DFT results

RhPt₂ZnO₆ [No. 65] | r²SCAN | absorptive part of the interband relative permittivity at 3 eV 8.7 | absorptive part of the interband relative permittivity at 5 eV 6.7